Computed values

Task: estimate the DFT-r2SCAN result for Au4 Ga2 Y3 (#12) (remark: metallic, and in good metals electrons carry most of the heat).
Answer: Pugh's ratio B/G 2.43, P-wave velocity VP 3.84 km/s, transverse acoustic velocity 1.98 km/s, average sound speed v_avg 2.22 km/s, ΘD 240 K and theoretical minimum κL 0.57 W/(m·K)

Task: estimate the DFT-r2SCAN result for SrLaRh4 (F-43m) (remark: metallic, and in good metals electrons carry most of the heat).
Answer: Pugh's ratio B/G 2.99, P-wave velocity VP 4.52 km/s, transverse acoustic velocity 2.17 km/s, average sound speed v_avg 2.44 km/s, ΘD 273 K and theoretical minimum κL 0.70 W/(m·K)

Q: What does DFT-r2SCAN give for Al2 Au4 Cu1 Sc1 (#166) (remark: metallic, and in good metals electrons carry most of the heat)?
A: The Pugh's ratio B/G is 3.72, the P-wave velocity VP is 3.62 km/s, the transverse acoustic velocity is 1.61 km/s, the average sound speed v_avg is 1.82 km/s, the ΘD is 212 K and the theoretical minimum κL is 0.58 W/(m·K).

Task: estimate the DFT-r2SCAN result for Y3Pt2AgIn3 (P-62m) (remark: metallic, and in good metals electrons carry most of the heat).
Answer: Pugh's ratio B/G 2.16, P-wave velocity VP 4.14 km/s, transverse acoustic velocity 2.21 km/s, average sound speed v_avg 2.47 km/s, ΘD 263 K and theoretical minimum κL 0.61 W/(m·K)

Task: estimate the r2SCAN+U result for Mo1 O6 Sb1 Sr1 (#163).
Answer: Pugh's ratio B/G 2.39, P-wave velocity VP 5.44 km/s, transverse acoustic velocity 2.82 km/s, average sound speed v_avg 3.16 km/s, ΘD 386 K and theoretical minimum κL 1.0 W/(m·K)

Task: estimate the DFT-r2SCAN result for AgCuS (Pnma).
Answer: Pugh's ratio B/G 2.67, P-wave velocity VP 3.37 km/s, transverse acoustic velocity 1.68 km/s, average sound speed v_avg 1.89 km/s, ΘD 215 K and theoretical minimum κL 0.55 W/(m·K)

Task: estimate the DFT-r2SCAN result for Li2 N2 Np1 (#164).
Answer: Pugh's ratio B/G 1.57, P-wave velocity VP 5.33 km/s, transverse acoustic velocity 3.13 km/s, average sound speed v_avg 3.47 km/s, ΘD 455 K and theoretical minimum κL 1.3 W/(m·K)

Q: What does DFT-r2SCAN give for Al1 Pd4 Pt4 (#139) (remark: metallic, and in good metals electrons carry most of the heat)?
A: The Pugh's ratio B/G is 3.57, the P-wave velocity VP is 4.45 km/s, the transverse acoustic velocity is 2.01 km/s, the average sound speed v_avg is 2.26 km/s, the ΘD is 274 K and the theoretical minimum κL is 0.78 W/(m·K).

Task: estimate the r2SCAN+rVV10 result for C10H18AgN3O6 (#2).
Answer: Pugh's ratio B/G 2.62, P-wave velocity VP 3.80 km/s, transverse acoustic velocity 1.91 km/s, average sound speed v_avg 2.14 km/s, ΘD 310 K and theoretical minimum κL 1.0 W/(m·K)

Task: estimate the DFT-r2SCAN result for K2ReF6 (P-3m1).
Answer: Pugh's ratio B/G 2.03, P-wave velocity VP 3.45 km/s, transverse acoustic velocity 1.88 km/s, average sound speed v_avg 2.10 km/s, ΘD 253 K and theoretical minimum κL 0.66 W/(m·K)

Q: What does r2SCAN+rVV10 give for Ge1 S2 Se2 Sr2 (#40)?
A: The Pugh's ratio B/G is 1.79, the P-wave velocity VP is 4.07 km/s, the transverse acoustic velocity is 2.30 km/s, the average sound speed v_avg is 2.56 km/s, the ΘD is 255 K and the theoretical minimum κL is 0.54 W/(m·K).

Task: estimate the DFT-r2SCAN result for Ca1 La1 Pt1 (#123) (remark: metallic, and in good metals electrons carry most of the heat).
Answer: Pugh's ratio B/G 2.45, P-wave velocity VP 3.56 km/s, transverse acoustic velocity 1.83 km/s, average sound speed v_avg 2.05 km/s, ΘD 190 K and theoretical minimum κL 0.39 W/(m·K)

Task: estimate the DFT-r2SCAN result for Ag4 Sr1 Zn2 (#139) (remark: metallic, and in good metals electrons carry most of the heat).
Answer: Pugh's ratio B/G 3.68, P-wave velocity VP 3.52 km/s, transverse acoustic velocity 1.57 km/s, average sound speed v_avg 1.77 km/s, ΘD 197 K and theoretical minimum κL 0.52 W/(m·K)

Q: What does DFT-r2SCAN give for CaMgAg2Al2 (P-3m1) (remark: metallic, and in good metals electrons carry most of the heat)?
A: The Pugh's ratio B/G is 1.75, the P-wave velocity VP is 4.80 km/s, the transverse acoustic velocity is 2.74 km/s, the average sound speed v_avg is 3.04 km/s, the ΘD is 328 K and the theoretical minimum κL is 0.75 W/(m·K).

Task: estimate the r2SCAN+rVV10 result for Cs1 S5 Sc1 U1 (#63).
Answer: Pugh's ratio B/G 2.15, P-wave velocity VP 3.68 km/s, transverse acoustic velocity 1.97 km/s, average sound speed v_avg 2.20 km/s, ΘD 222 K and theoretical minimum κL 0.49 W/(m·K)

Q: What does DFT-r2SCAN give for Al6 Ca1 Pt4 (#187) (remark: metallic, and in good metals electrons carry most of the heat)?
A: The Pugh's ratio B/G is 3.20, the P-wave velocity VP is 4.79 km/s, the transverse acoustic velocity is 2.25 km/s, the average sound speed v_avg is 2.53 km/s, the ΘD is 295 K and the theoretical minimum κL is 0.79 W/(m·K).

Q: What does DFT-r2SCAN give for Co1 Ge1 Zr1 (#62) (remark: metallic, and in good metals electrons carry most of the heat)?
A: The Pugh's ratio B/G is 1.79, the P-wave velocity VP is 5.73 km/s, the transverse acoustic velocity is 3.24 km/s, the average sound speed v_avg is 3.61 km/s, the ΘD is 430 K and the theoretical minimum κL is 1.1 W/(m·K).

Q: What does DFT-r2SCAN give for GdIn (Pmmm) (remark: metallic, and in good metals electrons carry most of the heat)?
A: The Pugh's ratio B/G is 2.18, the P-wave velocity VP is 3.34 km/s, the transverse acoustic velocity is 1.78 km/s, the average sound speed v_avg is 1.99 km/s, the ΘD is 198 K and the theoretical minimum κL is 0.43 W/(m·K).

Task: estimate the r2SCAN+U result for NaV2O4 (C2/c).
Answer: Pugh's ratio B/G 2.10, P-wave velocity VP 6.01 km/s, transverse acoustic velocity 3.24 km/s, average sound speed v_avg 3.62 km/s, ΘD 472 K and theoretical minimum κL 1.3 W/(m·K)

Task: estimate the DFT-r2SCAN result for orthorhombic BaSiO3.
Answer: Pugh's ratio B/G 1.94, P-wave velocity VP 4.83 km/s, transverse acoustic velocity 2.67 km/s, average sound speed v_avg 2.97 km/s, ΘD 351 K and theoretical minimum κL 0.89 W/(m·K)

Q: What does DFT-r2SCAN give for F1 Ga1 O4 S1 (#15)?
A: The Pugh's ratio B/G is 1.51, the P-wave velocity VP is 6.20 km/s, the transverse acoustic velocity is 3.67 km/s, the average sound speed v_avg is 4.07 km/s, the ΘD is 541 K and the theoretical minimum κL is 1.5 W/(m·K).

Q: What does r2SCAN+U+rVV10 give for Cu2CoBr4 (I-42m)?
A: The Pugh's ratio B/G is 2.56, the P-wave velocity VP is 3.01 km/s, the transverse acoustic velocity is 1.53 km/s, the average sound speed v_avg is 1.71 km/s, the ΘD is 176 K and the theoretical minimum κL is 0.40 W/(m·K).

Q: What does DFT-r2SCAN give for Cu1 Ni6 Sn1 (#187) (remark: metallic, and in good metals electrons carry most of the heat)?
A: The Pugh's ratio B/G is 2.73, the P-wave velocity VP is 5.42 km/s, the transverse acoustic velocity is 2.69 km/s, the average sound speed v_avg is 3.02 km/s, the ΘD is 396 K and the theoretical minimum κL is 1.2 W/(m·K).

Task: estimate the DFT-r2SCAN result for MgAuAl2 (Cmcm) (remark: metallic, and in good metals electrons carry most of the heat).
Answer: Pugh's ratio B/G 2.21, P-wave velocity VP 4.91 km/s, transverse acoustic velocity 2.61 km/s, average sound speed v_avg 2.92 km/s, ΘD 332 K and theoretical minimum κL 0.82 W/(m·K)

Task: estimate the DFT-r2SCAN result for Cu2 In2 Sr1 (#12) (remark: metallic, and in good metals electrons carry most of the heat).
Answer: Pugh's ratio B/G 2.23, P-wave velocity VP 3.56 km/s, transverse acoustic velocity 1.88 km/s, average sound speed v_avg 2.11 km/s, ΘD 222 K and theoretical minimum κL 0.51 W/(m·K)

Task: estimate the DFT-r2SCAN result for Sr2Zn2P3 (C2/m).
Answer: Pugh's ratio B/G 1.43, P-wave velocity VP 5.27 km/s, transverse acoustic velocity 3.17 km/s, average sound speed v_avg 3.51 km/s, ΘD 373 K and theoretical minimum κL 0.82 W/(m·K)

Task: estimate the r2SCAN+rVV10 result for Cl8 Si3 (#219).
Answer: Pugh's ratio B/G 1.54, P-wave velocity VP 2.87 km/s, transverse acoustic velocity 1.69 km/s, average sound speed v_avg 1.87 km/s, ΘD 184 K and theoretical minimum κL 0.38 W/(m·K)

Q: What does DFT-r2SCAN give for B2 VFe (remark: metallic, and in good metals electrons carry most of the heat)?
A: The Pugh's ratio B/G is 1.14, the P-wave velocity VP is 5.77 km/s, the transverse acoustic velocity is 3.67 km/s, the average sound speed v_avg is 4.04 km/s, the ΘD is 516 K and the theoretical minimum κL is 1.3 W/(m·K).

Task: estimate the DFT-r2SCAN result for Ga2 Pt1 Rh1 Sr1 (#119) (remark: metallic, and in good metals electrons carry most of the heat).
Answer: Pugh's ratio B/G 1.84, P-wave velocity VP 4.09 km/s, transverse acoustic velocity 2.30 km/s, average sound speed v_avg 2.56 km/s, ΘD 284 K and theoretical minimum κL 0.67 W/(m·K)

Task: estimate the r2SCAN+U result for Ni1 O8 Ta2 Zn2 (#15).
Answer: Pugh's ratio B/G 2.67, P-wave velocity VP 5.47 km/s, transverse acoustic velocity 2.73 km/s, average sound speed v_avg 3.06 km/s, ΘD 409 K and theoretical minimum κL 1.2 W/(m·K)

Q: What does DFT-r2SCAN give for CaLaInSn (Pmmm) (remark: metallic, and in good metals electrons carry most of the heat)?
A: The Pugh's ratio B/G is 1.61, the P-wave velocity VP is 3.85 km/s, the transverse acoustic velocity is 2.24 km/s, the average sound speed v_avg is 2.49 km/s, the ΘD is 240 K and the theoretical minimum κL is 0.49 W/(m·K).

Task: estimate the r2SCAN+U result for Ag7FeF12 (R-3) (remark: metallic, and in good metals electrons carry most of the heat).
Answer: Pugh's ratio B/G 5.51, P-wave velocity VP 3.54 km/s, transverse acoustic velocity 1.35 km/s, average sound speed v_avg 1.54 km/s, ΘD 188 K and theoretical minimum κL 0.59 W/(m·K)